{"formula": "Mn2ZnO6", "sg": "P-31m", "case": "(10-10) face, 12.4 Å slab", "xc": "DFT-PBEsol", "electronic DOS in a window of about ±0.2 eV centered on the Fermi energy [states/eV per atom]": 0.302, "spin polarization P close to the Fermi level [%]": 99.99, "highest spin moment of any atom [μ_B]": 2.199}
{"formula": "Zr6GaSb2", "sg": "P-62m", "xc": "DFT-PBEsol", "theoretical band gap E_g [eV]": 0.00}
{"formula": "MgLaPt", "sg": "P31m", "case": "neutral Mg vacancy, 27-atom cell, from the pure elements", "xc": "rev-vdW-DF2", "remark": "doubtful: it includes the strain energy of another functional's geometry", "defect formation enthalpy ΔH_f [eV]": 1.42}
{"formula": "Li2AuSn2", "sg": "I41/amd", "case": "(001) face, 19.6 Å slab", "xc": "BEEF-vdW", "workfunction [eV]": 4.00}
{"formula": "SrIn2SnO6", "case": "(11-20) surface slab, film thickness ~11 Å, plane indexed on the ordered lattice, S replacing the outermost O atoms", "xc": "DFT-HSE06", "theoretical minimum vertical band gap [eV]": 2.720}
{"formula": "Ag7Cu", "sg": "Cmmm", "case": "(100) face, 19.4 Å slab", "xc": "DFT-PBEsol", "electronic DOS in a window of about ±0.2 eV centered on the Fermi energy [states/eV per atom]": 0.274}
{"formula": "ZnInGaSnN4", "sg": "Pm", "xc": "M06-SX", "remark": "doubtful: it includes the strain energy of another functional's geometry", "mixing energy relative to ZnGa2SnN4 and ZnIn2SnN4 in the Pmm2 structure [meV/atom]": 5.779}
{"formula": "SrMgAu5", "sg": "I-4m2", "case": "cadmium dopant on a magnesium site, sublattice concentration 1/4", "xc": "DFT-PBEsol", "substitution energy E_sub [eV]": 0.82}
{"formula": "Ga6NP3As2", "sg": "Pm", "xc": "r2SCAN+D3(BJ)", "theoretical ε(lowest unoccupied) − ε(highest occupied) [eV]": 0.000}
{"formula": "LaIrZn", "sg": "Pnma", "case": "(100) face, 10.6 Å slab", "xc": "optB88-vdW", "remark": "doubtful: it includes the strain energy of another functional's geometry", "surface energy [J/m^2]": 1.65}
{"formula": "MnCo3Ga4", "sg": "P4/mmm", "case": "(110) face, 7.9 Å slab", "xc": "DFT-PBEsol", "workfunction [eV]": 4.85}
{"formula": "Ni2SnSb", "sg": "P-6m2", "case": "(11-20) face, 9.8 Å slab", "xc": "HSE12s", "electronic DOS in a window of about ±0.2 eV centered on the Fermi energy [states/eV per atom]": 0.476}
{"formula": "MgRhCu2", "sg": "P4/mmm", "case": "neutral copper antisite on the rhodium site, 32-atom simulation cell", "xc": "DFT (LDA)", "electronic DOS in a window of about ±0.4 eV centered on the Fermi energy [states/eV per atom]": 0.420}
{"formula": "calcium titanate-type magnesium aluminate", "case": "cadmium dopant on a magnesium site, sublattice concentration 1/6", "xc": "DFT-HSE06", "remark": "doubtful", "substitution energy E_sub [eV]": 4.26}
{"formula": "Pd2B", "sg": "Pnnm", "case": "(010) face, 5.1 Å slab", "xc": "DFT-r2SCAN", "surface energy [J/m^2]": 1.75}
{"formula": "Ag6SiSO8", "sg": "I41/amd", "case": "niobium dopant on a silver site (5-fold site), sublattice concentration 1/12", "xc": "DFT-r2SCAN", "c-axis lattice parameter [Å]": 18.82, "mean distance between the dopant and its 2 nearest neighbours [Å]": 1.925, "atomic volume change ΔΩ/Ω_0 [%]": 1.675}
{"formula": "ordered Hf0.5Zr0.5SSe", "sg": "Cm", "case": "2D sheet, 1-layer-thick film", "xc": "HSE06+D3", "average nearest-neighbor distance [Å]": 2.581, "geometric thickness (center to center of the outermost atoms) [Å]": 3.267, "a-axis lattice constant [Å]": 3.705, "lattice parameter b [Å]": 12.81}
{"formula": "Pt2Ni3CuAl6", "sg": "Amm2", "case": "neutral nickel antisite on the aluminum site (next to 6 Al, 2 Cu, 2 Ni and 4 Pt), 24-atom simulation cell", "xc": "DFT-r2SCAN", "mean outward NN displacement Δr around the defect [Å]": 0.003, "maximum atomic displacement in the host lattice [Å]": 0.117}
{"formula": "Pt2Ni", "sg": "I41/amd", "xc": "r2SCAN+rVV10", "electronic DOS in a window of about ±0.4 eV centered on the Fermi energy [states/eV per atom]": 1.117, "spin polarization P close to the Fermi level [%]": -48.52, "highest spin moment of any atom [μ_B]": 0.973}
{"formula": "Mg4PtSi2", "sg": "R-3m", "xc": "optB88-vdW", "electronic DOS in a window of about ±0.2 eV centered on the Fermi energy [states/eV per atom]": 0.366}
{"formula": "Sc2Nb2BiAs", "sg": "Cmcm", "xc": "r2SCAN-L", "remark": "doubtful: it includes the strain energy of another functional's geometry", "enthalpy of formation [eV atom⁻¹]": -0.57}
{"formula": "MoIr3O8", "sg": "R-3", "xc": "DFT-PBEsol", "electronic DOS in a window of about ±0.4 eV centered on the Fermi energy [states/eV per atom]": 0.375}
{"formula": "tantalum triselenide", "sg": "P21/m", "case": "gold dopant on a tantalum site (site 1 of 2), sublattice concentration 1/12", "xc": "r2SCAN+SOC", "electronic DOS in a window of about ±0.4 eV centered on the Fermi energy [states/eV per atom]": 0.240}
{"formula": "ScAlO3 perovskite", "sg": "Pnma", "case": "(100) surface, 5.2 Å film", "xc": "DFT-r2SCAN", "electron affinity χ [eV]": 2.50}